First-principles data

[DFT-r2SCAN] low-density non-crystalline InGaZnO₄ (mass density 5.53 g/cm³), O atom (bonded to 2 In and 1 Zn; 3.10 Å from the defect) at an O vacancy holding two H (charge 0; as two H on metals; the missing O was bonded to 3 In and 1 Ga; nearest metals Ga at 1.9 Å, In at 2.3 Å, In at 2.4 Å, In at 2.8 Å and Zn at 3.3 Å) (remark: not checked against measurements; a learned potential made the glass; includes a lasting rearrangement of the glass; with the core hole its sign may differ): initial-state O 1s binding-energy shift (relative to its element's mean in the defect-free film) = -0.27 eV, initial-state O 1s binding-energy shift (relative to the same atom without the defect) = -0.01 eV
[DFT-r2SCAN] amorphous In-Ga-Zn oxide (In:Ga:Zn = 5:1:6), O atom (bonded to 3 In and 1 Zn; 3.24 Å from the defect) at an O vacancy (charge +2; the missing O was bonded to 2 In and 2 Zn; nearest metals Zn at 2.2 Å, In at 2.2 Å, Zn at 2.6 Å, In at 2.6 Å and Ga at 3.3 Å) (remark: not checked against measurements; a learned potential made the glass; without the cell's charged background, about 0.2 eV higher per unit of positive charge; with the core hole its sign may differ): initial-state O 1s binding-energy shift (relative to its element's mean in the defect-free film) = 0.35 eV, initial-state O 1s binding-energy shift (relative to the same atom without the defect) = -0.01 eV
[DFT-r2SCAN] a-InZnO (In:Zn = 2:1), O atom (bonded to 4 In; 2.42 Å from the defect) at interstitial H (charge -1; as H on metal; nearest metals In at 1.8 Å, In at 2.1 Å, In at 2.4 Å, Zn at 3.0 Å and Zn at 3.1 Å) (remark: not checked against measurements; a learned potential made the glass; usually not the lowest form at this charge; without the cell's charged background, about 0.2 eV higher per unit of positive charge; with the core hole its sign may differ): initial-state O 1s binding-energy shift (relative to its element's mean in the defect-free film) = -0.26 eV, initial-state O 1s binding-energy shift (relative to the same atom without the defect) = -0.19 eV
[DFT-r2SCAN] amorphous In-Ga-Zn-O (In:Ga:Zn = 3:2:1), O atom (bonded to 2 In and 2 Zn; to 3 In and 2 Zn without the defect; 2.28 Å from the defect) at an O vacancy (charge +2; the missing O was bonded to 1 In, 1 Ga and 1 Zn; nearest metals Ga at 2.1 Å, Zn at 2.1 Å, In at 2.2 Å, Ga at 3.1 Å and Ga at 3.3 Å) (remark: not checked against measurements; a learned potential made the glass; without the cell's charged background, about 0.2 eV higher per unit of positive charge; with the core hole its sign may differ): initial-state O 1s binding-energy shift (relative to its element's mean in the defect-free film) = 0.39 eV, initial-state O 1s binding-energy shift (relative to the same atom without the defect) = 0.49 eV
[DFT-r2SCAN] amorphous In-Ga-Zn-O (In:Ga:Zn = 1:1:4), O atom (bonded to 1 In and 2 Zn; 3.03 Å from the defect) at an O vacancy holding one H (charge -1; as H on metal; the missing O was bonded to 1 In, 1 Ga and 2 Zn; nearest metals Ga at 1.9 Å, Zn at 2.1 Å, In at 2.4 Å, Zn at 2.6 Å and In at 3.3 Å) (remark: not checked against measurements; a learned potential made the glass; it may ionize in a larger cell; metals trap two of the electrons, and in HSE06 such forms are almost never as stable as charge +1; without the cell's charged background, about 0.2 eV higher per unit of positive charge; with the core hole its sign may differ): initial-state O 1s binding-energy shift (relative to its element's mean in the defect-free film) = -0.12 eV, initial-state O 1s binding-energy shift (relative to the same atom without the defect) = 0.01 eV
[DFT-r2SCAN] amorphous Ga₂O₃ (a-Ga₂O₃), O atom (bonded to 3 Ga; 3.62 Å from the defect) at interstitial H (charge -1; as a hydroxyl; nearest metals Ga at 2.4 Å, Ga at 2.4 Å, Ga at 2.9 Å, Ga at 3.3 Å and Ga at 3.4 Å) (remark: not checked against measurements; a learned potential made the glass; metals trap two of the electrons; includes a lasting rearrangement of the glass; without the cell's charged background, about 0.2 eV higher per unit of positive charge; with the core hole its sign may differ): initial-state O 1s binding-energy shift (relative to its element's mean in the defect-free film) = -0.04 eV, initial-state O 1s binding-energy shift (relative to the same atom without the defect) = 0.16 eV
[DFT-r2SCAN] amorphous In-Ga-Zn oxide (In:Ga:Zn = 1:4:1), O atom (bonded to 1 In and 2 Ga; 2.84 Å from the defect) at an O vacancy holding one H (charge +1; as H on metal; the missing O was bonded to 1 In and 3 Ga; nearest metals Ga at 1.9 Å, Ga at 2.1 Å, Ga at 2.5 Å, In at 2.5 Å and Ga at 3.2 Å) (remark: not checked against measurements; a learned potential made the glass; without the cell's charged background, about 0.2 eV higher per unit of positive charge; with the core hole its sign may differ): initial-state O 1s binding-energy shift (relative to its element's mean in the defect-free film) = 0.11 eV, initial-state O 1s binding-energy shift (relative to the same atom without the defect) = 0.12 eV
[DFT-r2SCAN] a-InZnO (In:Zn = 5:1), O atom (bonded to 3 In; to 4 In without the defect; 3.31 Å from the defect) at interstitial H (charge -1; as a hydroxyl; nearest metals Zn at 2.4 Å, In at 2.6 Å, In at 2.9 Å, In at 3.0 Å and In at 3.0 Å) (remark: not checked against measurements; a learned potential made the glass; the structure isn't a minimum in HSE06; it may ionize in a larger cell; metals trap two of the electrons, and in HSE06 such forms are almost never as stable as charge +1; includes a lasting rearrangement of the glass; without the cell's charged background, about 0.2 eV higher per unit of positive charge; with the core hole its sign may differ): initial-state O 1s binding-energy shift (relative to its element's mean in the defect-free film) = -0.56 eV, initial-state O 1s binding-energy shift (relative to the same atom without the defect) = -0.26 eV
[DFT-r2SCAN] a-GaZnO (Ga:Zn = 1:2), O atom (bonded to 1 Ga and 2 Zn; 3.22 Å from the defect) at an O vacancy (charge +2; the missing O was bonded to 1 Ga and 2 Zn; nearest metals Zn at 2.4 Å, Ga at 2.4 Å, Zn at 3.0 Å, Zn at 3.2 Å and Zn at 3.5 Å) (remark: not checked against measurements; a learned potential made the glass; without the cell's charged background, about 0.2 eV higher per unit of positive charge; with the core hole its sign may differ): initial-state O 1s binding-energy shift (relative to its element's mean in the defect-free film) = 0.08 eV, initial-state O 1s binding-energy shift (relative to the same atom without the defect) = 0.69 eV
[DFT-r2SCAN] amorphous In-Ga oxide (In:Ga = 1:5), O atom (bonded to 4 Ga; 3.22 Å from the defect) at interstitial H (charge -1; as a hydroxyl; nearest metals Ga at 2.6 Å, In at 2.7 Å, Ga at 2.8 Å, Ga at 3.1 Å and Ga at 3.2 Å) (remark: not checked against measurements; a learned potential made the glass; metals trap two of the electrons, and in HSE06 such forms are almost never as stable as charge +1; includes a lasting rearrangement of the glass; without the cell's charged background, about 0.2 eV higher per unit of positive charge; with the core hole its sign may differ): initial-state O 1s binding-energy shift (relative to its element's mean in the defect-free film) = -0.07 eV, initial-state O 1s binding-energy shift (relative to the same atom without the defect) = 0.15 eV
[DFT-r2SCAN] amorphous In-Ga-Zn-O (In:Ga:Zn = 1:2:1), O atom (bonded to 2 In, 1 Ga and 1 Zn; 2.69 Å from the defect) at an O vacancy holding one H (charge -1; as H on metal; the missing O was bonded to 1 In, 1 Ga and 1 Zn; nearest metals In at 1.6 Å, Zn at 1.9 Å, Ga at 2.1 Å, Ga at 3.1 Å and Ga at 3.3 Å) (remark: not checked against measurements; a learned potential made the glass; it may ionize in a larger cell; metals trap two of the electrons, and in HSE06 such forms are almost never as stable as charge +1; includes a lasting rearrangement of the glass; without the cell's charged background, about 0.2 eV higher per unit of positive charge; with the core hole its sign may differ): initial-state O 1s binding-energy shift (relative to its element's mean in the defect-free film) = -0.25 eV, initial-state O 1s binding-energy shift (relative to the same atom without the defect) = -0.13 eV
[DFT-r2SCAN] amorphous Ga-Zn oxide (Ga:Zn = 2:1), O atom (bonded to 3 Ga and 1 Zn; 2.62 Å from the defect) (the higher in shift of 2 such) at an O vacancy holding two H (charge 0; as two H on metals; the missing O was bonded to 2 Ga and 1 Zn; nearest metals Ga at 1.7 Å, Ga at 1.9 Å, Zn at 2.0 Å, Zn at 3.0 Å and Ga at 3.1 Å) (remark: not checked against measurements; a learned potential made the glass; with the core hole its sign may differ): initial-state O 1s binding-energy shift (relative to its element's mean in the defect-free film) = 0.34 eV, initial-state O 1s binding-energy shift (relative to the same atom without the defect) = 0.09 eV
[DFT-r2SCAN] a-InZnO (In:Zn = 1:2), O atom (bonded to 2 In and 2 Zn; 2.75 Å from the defect) at interstitial H (charge -1; as H on metal; nearest metals In at 1.9 Å, In at 2.0 Å, Zn at 2.8 Å, In at 2.9 Å and Zn at 3.1 Å) (remark: not checked against measurements; a learned potential made the glass; usually not the lowest form at this charge; without the cell's charged background, about 0.2 eV higher per unit of positive charge; with the core hole its sign may differ): initial-state O 1s binding-energy shift (relative to its element's mean in the defect-free film) = -0.13 eV, initial-state O 1s binding-energy shift (relative to the same atom without the defect) = -0.25 eV
[DFT-r2SCAN] a-InGaO (In:Ga = 2:1), O atom (neighbours In at 2.14 Å (which has 5 O), In at 2.20 Å (5 O), In at 2.25 Å (4 O), In at 2.40 Å (6 O); 2.35 Å from the defect) at an O vacancy holding one H (charge -1; as H on metal; the missing O was bonded to 2 In and 1 Ga; nearest metals Ga at 1.5 Å, In at 2.0 Å, In at 2.6 Å, In at 3.2 Å and Ga at 3.2 Å) (remark: not checked against measurements; a learned potential made the glass; it may ionize in a larger cell; metals trap two of the electrons, and in HSE06 such forms are almost never as stable as charge +1; without the cell's charged background, about 0.2 eV higher per unit of positive charge; with the core hole its sign may differ): initial-state O 1s binding-energy shift (relative to its element's mean in the defect-free film) = 0.57 eV, initial-state O 1s binding-energy shift (relative to the same atom without the defect) = 0.36 eV
[DFT-r2SCAN] a-GaZnO (Ga:Zn = 1:1), O atom (bonded to 2 Ga and 1 Zn; 3.51 Å from the defect) at interstitial H (charge -1; as a hydroxyl; nearest metals Zn at 2.4 Å, Zn at 2.5 Å, Ga at 2.6 Å, Ga at 2.8 Å and Zn at 3.0 Å) (remark: not checked against measurements; a learned potential made the glass; metals trap two of the electrons; includes a lasting rearrangement of the glass; without the cell's charged background, about 0.2 eV higher per unit of positive charge; with the core hole its sign may differ): initial-state O 1s binding-energy shift (relative to its element's mean in the defect-free film) = -0.08 eV, initial-state O 1s binding-energy shift (relative to the same atom without the defect) = -0.19 eV
[DFT-r2SCAN] amorphous In-Ga-Zn oxide (In:Ga:Zn = 1:3:6), O atom (bonded to 2 Ga and 1 Zn; 2.84 Å from the defect) at interstitial H (charge -1; as H on metal; nearest metals Zn at 1.6 Å, In at 2.2 Å, Zn at 2.6 Å, Ga at 2.7 Å and Ga at 3.1 Å) (remark: not checked against measurements; a learned potential made the glass; usually not the lowest form at this charge; includes a lasting rearrangement of the glass; without the cell's charged background, about 0.2 eV higher per unit of positive charge; with the core hole its sign may differ): initial-state O 1s binding-energy shift (relative to its element's mean in the defect-free film) = 0.09 eV, initial-state O 1s binding-energy shift (relative to the same atom without the defect) = -0.09 eV
[DFT-r2SCAN] a-InGaO (In:Ga = 1:2), O atom (bonded to 4 Ga; 2.68 Å from the defect) at interstitial H (charge -1; as H on metal; nearest metals Ga at 1.6 Å, Ga at 1.8 Å, Ga at 2.9 Å, Ga at 3.1 Å and In at 3.2 Å) (remark: not checked against measurements; a learned potential made the glass; usually not the lowest form at this charge; includes a lasting rearrangement of the glass; without the cell's charged background, about 0.2 eV higher per unit of positive charge; with the core hole its sign may differ): initial-state O 1s binding-energy shift (relative to its element's mean in the defect-free film) = -0.41 eV, initial-state O 1s binding-energy shift (relative to the same atom without the defect) = -0.14 eV
[DFT-r2SCAN] amorphous In-Ga-Zn-O (In:Ga:Zn = 1:1:2), O atom (bonded to 2 In, 1 Ga and 1 Zn; 2.87 Å from the defect) at an O vacancy with one H 2.1 Å away (charge -1; as H on metal; the missing O was bonded to 1 Ga and 3 Zn; the metals nearest to the vacant site are Ga at 1.5 Å, Zn at 1.7 Å, Zn at 1.8 Å, Zn at 2.0 Å and Zn at 3.3 Å) (remark: not checked against measurements; a learned potential made the glass; it may ionize in a larger cell; metals trap two of the electrons, and in HSE06 such forms are almost never as stable as charge +1; without the cell's charged background, about 0.2 eV higher per unit of positive charge; with the core hole its sign may differ): initial-state O 1s binding-energy shift (relative to its element's mean in the defect-free film) = -0.07 eV, initial-state O 1s binding-energy shift (relative to the same atom without the defect) = -0.12 eV
[DFT-r2SCAN] amorphous In-Zn oxide (In:Zn = 1:5), O atom (bonded to 1 In and 3 Zn; 3.55 Å from the defect) at interstitial H (charge -1; as H on metal; nearest metals Zn at 1.7 Å, In at 1.9 Å, In at 2.8 Å, Zn at 2.8 Å and Zn at 2.9 Å) (remark: not checked against measurements; a learned potential made the glass; usually not the lowest form at this charge; without the cell's charged background, about 0.2 eV higher per unit of positive charge; with the core hole its sign may differ): initial-state O 1s binding-energy shift (relative to its element's mean in the defect-free film) = -0.12 eV, initial-state O 1s binding-energy shift (relative to the same atom without the defect) = -0.01 eV
[DFT-r2SCAN] a-GaZnO (Ga:Zn = 5:1), O atom (bonded to 3 Ga; 3.76 Å from the defect) at interstitial H (charge +1; as a hydroxyl; nearest metals Ga at 2.4 Å, Ga at 2.5 Å, Ga at 2.5 Å, Zn at 3.0 Å and Ga at 3.1 Å) (remark: not checked against measurements; a learned potential made the glass; without the cell's charged background, about 0.2 eV higher per unit of positive charge; with the core hole its sign may differ): initial-state O 1s binding-energy shift (relative to its element's mean in the defect-free film) = 0.66 eV, initial-state O 1s binding-energy shift (relative to the same atom without the defect) = 0.16 eV
[DFT-r2SCAN] a-InGaO (In:Ga = 1:1), O atom (bonded to 1 In and 2 Ga; 2.85 Å from the defect) at an O vacancy holding one H (charge +1; as H on metal; the missing O was bonded to 2 In and 2 Ga; nearest metals Ga at 2.1 Å, In at 2.2 Å, Ga at 2.4 Å, In at 2.9 Å and In at 3.4 Å) (remark: not checked against measurements; a learned potential made the glass; the structure isn't a minimum in HSE06; without the cell's charged background, about 0.2 eV higher per unit of positive charge; with the core hole its sign may differ): initial-state O 1s binding-energy shift (relative to its element's mean in the defect-free film) = 0.40 eV, initial-state O 1s binding-energy shift (relative to the same atom without the defect) = 0.32 eV
[DFT-r2SCAN] amorphous In-Ga-Zn-O (In:Ga:Zn = 2:3:1), O atom (bonded to 2 In and 1 Ga; 3.71 Å from the defect) at an O vacancy holding one H (charge -1; as H on metal; the missing O was bonded to 2 In and 2 Ga; nearest metals Ga at 1.8 Å, In at 2.4 Å, Ga at 2.5 Å, In at 3.1 Å and In at 3.3 Å) (remark: not checked against measurements; a learned potential made the glass; it may ionize in a larger cell; metals trap two of the electrons, and in HSE06 such forms are almost never as stable as charge +1; without the cell's charged background, about 0.2 eV higher per unit of positive charge; with the core hole its sign may differ): initial-state O 1s binding-energy shift (relative to its element's mean in the defect-free film) = 0.01 eV, initial-state O 1s binding-energy shift (relative to the same atom without the defect) = 0.02 eV
[DFT-r2SCAN] amorphous In-Ga-Zn oxide (In:Ga:Zn = 2:1:3), O atom (bonded to 2 In and 2 Zn; 3.05 Å from the defect) at an O vacancy holding one H (charge +1; as H on metal; the missing O was bonded to 4 In; nearest metals In at 2.1 Å, In at 2.2 Å, In at 2.4 Å, In at 2.7 Å and Zn at 3.0 Å) (remark: not checked against measurements; a learned potential made the glass; without the cell's charged background, about 0.2 eV higher per unit of positive charge; with the core hole its sign may differ): initial-state O 1s binding-energy shift (relative to its element's mean in the defect-free film) = -0.26 eV, initial-state O 1s binding-energy shift (relative to the same atom without the defect) = 0.19 eV
[DFT-r2SCAN] amorphous In-Ga-Zn-O (In:Ga:Zn = 2:1:2), O atom (bonded to 1 In, 1 Ga and 2 Zn; to 1 In and 2 Zn without the defect; 3.44 Å from the defect) at interstitial H (charge +1; as a hydroxyl; nearest metals Zn at 2.3 Å, Ga at 2.5 Å, Zn at 2.5 Å, In at 2.7 Å and Ga at 2.9 Å) (remark: not checked against measurements; a learned potential made the glass; without the cell's charged background, about 0.2 eV higher per unit of positive charge; with the core hole its sign may differ): initial-state O 1s binding-energy shift (relative to its element's mean in the defect-free film) = -0.11 eV, initial-state O 1s binding-energy shift (relative to the same atom without the defect) = 0.38 eV